Formula & Space group & Theory & Result \\
\hline
Bi8AuPt2 & C2/m & r²SCAN+rVV10 & interband contribution to ε2 at 3 eV 12; interband contribution to ε2 at 5 eV 5.7 \\
Ni2Th3B2C3 & I4/mmm & DFT (r2SCAN) & interband contribution to ε2 at 3 eV 9.1; interband contribution to ε2 at 5 eV 7.7 \\
SnZn4Au4 & I4/m & DFT (r2SCAN) & interband contribution to ε2 at 3 eV 6.8; interband contribution to ε2 at 5 eV 4.1 \\
SrAu2 & I41/amd & DFT (r2SCAN) & interband contribution to ε2 at 3 eV 7.1; interband contribution to ε2 at 5 eV 5.5 \\
Sc8C4N & R-3m & DFT (r2SCAN) & interband contribution to ε2 at 0.5 eV 10; interband contribution to ε2 at 0.75 eV 13; interband contribution to ε2 at 1 eV 14; interband contribution to ε2 at 1.25 eV 13; interband contribution to ε2 at 1.5 eV 12; interband contribution to ε2 at 2 eV 13 \\
Ca2RuCu3Ga4 & P-4m2 & DFT (r2SCAN) & interband contribution to ε2 at 0.5 eV 51; interband contribution to ε2 at 0.75 eV 47; interband contribution to ε2 at 1 eV 54; interband contribution to ε2 at 1.25 eV 34; interband contribution to ε2 at 1.5 eV 26; interband contribution to ε2 at 2 eV 18 \\
NbPtB & Cmcm & DFT (r2SCAN) & interband contribution to ε2 at 3 eV 20; interband contribution to ε2 at 5 eV 10 \\
Rb2PaWO6 & Fm-3m & DFT (r2SCAN) & interband contribution to ε2 at 3 eV 0.00; interband contribution to ε2 at 5 eV 6.9 \\
SnGaAuZr & Pmmm & DFT (r2SCAN) & interband contribution to ε2 at 3 eV 17; interband contribution to ε2 at 5 eV 10 \\
In5Ag4Sr2 & Immm & DFT (r2SCAN) & interband contribution to ε2 at 0.5 eV 89; interband contribution to ε2 at 0.75 eV 51; interband contribution to ε2 at 1 eV 39; interband contribution to ε2 at 1.25 eV 31; interband contribution to ε2 at 1.5 eV 26; interband contribution to ε2 at 2 eV 19 \\
MoTa2Zr & Immm & DFT (r2SCAN) & interband contribution to ε2 at 3 eV 19; interband contribution to ε2 at 5 eV 15 \\
PtMg4Y & Pmma & DFT (r2SCAN) & interband contribution to ε2 at 0.5 eV 79; interband contribution to ε2 at 0.75 eV 51; interband contribution to ε2 at 1 eV 39; interband contribution to ε2 at 1.25 eV 33; interband contribution to ε2 at 1.5 eV 29; interband contribution to ε2 at 2 eV 16 \\